crystal	symmetry	case	method	remark	result
monoclinic PbGe2Br6	C2/m, no. 12	-	r2SCAN+rVV10	-	average electron effective mass 0.42 mₑ
tetragonal CePtPO	P4/nmm, no. 129	under 16 GPa pressure	DFT-r2SCAN	-	DOS within ~0.2 eV of EF 0.862 states/eV per atom
tetragonal BaTi2HfO6	P4/mmm, no. 123	-	DFT-r2SCAN	-	DOS within ~0.2 eV of EF 0.471 states/eV per atom
orthorhombic FrKMnF5	Pmmm, no. 47	-	DFT-PBEsol	doubtful	reciprocal of the direction-averaged inverse hole effective mass 2.052 mₑ
tetragonal Y2PdMn3In4	P-4m2, no. 115	-	DFT-r2SCAN	doubtful: the cell is unstable against strain in DFT	elastic constant C11 73.40 GPa; elastic constant C12 69.26 GPa; elastic constant C13 69.49 GPa; elastic constant C33 100.0 GPa; elastic constant C44 -36.42 GPa
Ag6GeSO8	I41/amd	-1% biaxial strain in the (001) plane	DFT-PBEsol	-	ΔE vs. the undeformed cell 0.888 meV per atom; average in-plane stress (σxx + σyy)/2 (tensile > 0) -0.895 GPa
In3GaNSb3	Pm	-	PET-MAD-S 1.6 (machine-learned potential)	-	enthalpy of formation -0.05 eV/atom
tetragonal Sr2ScNbO6	I4/m, no. 87	keeping the Sr2FeNbO6 lattice	evGW0@r2SCAN	-	calculated band gap Eg 5.23 eV
rhombohedral ZnSc2SnO6	R3, no. 146	-	DFT-HSE06	-	calculated band gap Eg 4.86 eV
HfZrO2Se2	Pmm2	at 5 GPa	DFT-PBEsol	-	cell volume per atom 18.7 Å^3/atom
tetragonal FeCo2Rh	I-4m2, no. 119	-	BLYP	doubtful: it includes the strain energy of another functional's geometry	enthalpy of formation 0.10 eV/atom
tetragonal Hf3FeIr2	P4/mmm, no. 123	+2.4% biaxial strain parallel to (001), zero out-of-plane strain	DFT-r2SCAN	doubtful	total magnetic moment per atom 0.28 μ_B/atom
trigonal Mg5ZnS4Te2	P3m1, no. 156	-	CAM-B3LYP	-	calculated band gap Eg 4.41 eV
Na2BaSrB2O6	Cm	+2% biaxial strain in the (100) plane	DFT-r2SCAN	-	calculated band gap Eg 4.28 eV
tetragonal Sn3Te	P4/mmm, no. 123	-	DFT-r2SCAN	-	D_calc 6.690 g/cm3; mean NN distance 3.097 Å; a 4.379 Å; cell length c 6.260 Å; average of the 4 shortest interatomic distances from the Te site 3.097 Å
monoclinic ScAuGa	C2/m, no. 12	-	DFT-PBEsol	-	cell volume per atom 18.1 Å^3/atom